{"formula": "In2AlGaSe4", "sg": "P1, triclinic", "case": "(010) biaxial strain, ε = -0.8%", "xc": "HSE06", "calculated min. direct gap [eV]": 1.292}
{"formula": "MgCdZn2O4", "sg": "R3m, rhombohedral", "case": "uniaxial [0001] strain of -1%", "xc": "MACE-MPA-0 (machine-learned potential)", "E(ε) − E(0) [meV atom⁻¹]": 0.659, "σ (uniaxial, tension positive) [GPa]": -1.572}
{"formula": "Mn2Pt3Ni3", "sg": "Cm, monoclinic", "xc": "PBEsol", "remark": "not the ground state", "magnetic moment per atom [μ_B/atom]": 0.94}
{"formula": "LiRuO3", "sg": "R-3c, rhombohedral", "xc": "mBEEF", "remark": "doubtful: it includes the strain energy of another functional's geometry", "ΔEf [eV atom⁻¹]": -1.45}
{"formula": "BaCu2O3", "sg": "Cmmm, orthorhombic", "xc": "PBEsol+DMFT", "highest long-lived on-site d-electron moment in the paramagnetic (PM) phase [Bohr magnetons]": 0.791, "largest unscreened (instantaneous) d-shell local moment [Bohr magnetons]": 0.921}
{"formula": "Co2SSe2", "sg": "R-3m, rhombohedral", "xc": "r²SCAN+rVV10", "average DOS within approximately ±0.2 eV of the Fermi level [states/eV per atom]": 0.579}
{"formula": "YGeSi", "sg": "Cmcm, orthorhombic", "xc": "HSE06", "remark": "without LO-TO splitting", "ω_max(Γ) [cm⁻¹]": 444}
{"formula": "Fe5Ga4Si", "sg": "P4/mmm, tetragonal", "xc": "PBEsol", "V/N [Å3/atom]": 11.3}